Within r²SCAN, an In atom (with a share of the trapped electrons; neighbours O at 2.11, 2.13, 2.13 and 2.23 Å; nearest metal In at 3.07 Å; 2.0 Å from the defect) at an O vacancy (charge 0; the missing O was bonded to 3 In; nearest metals In at 1.6 Å, In at 2.0 Å, In at 2.1 Å, Zn at 3.6 Å and Zn at 3.6 Å) in amorphous In-Zn-O with In:Zn = 2:1 (remark: not checked against measurements; a learned potential made the glass; with the core hole its sign may differ) is found to have an In 1s binding energy shift in the initial-state approximation, relative to the In mean in the pristine film of 0.51 eV and an initial-state ΔBE(In 1s) vs. the same atom without the defect of 0.54 eV.